compound	space group	system	functional	remark	net spin moment of the cell [μB]	largest spin moment on one atom [μB]
In2AlSbAs2	P3m1	neutral Sb vacancy, 24-atom cell	LDA	doubtful: the moment doesn't fit the electron count, so bands are partly filled on this k-mesh	0.663	0.114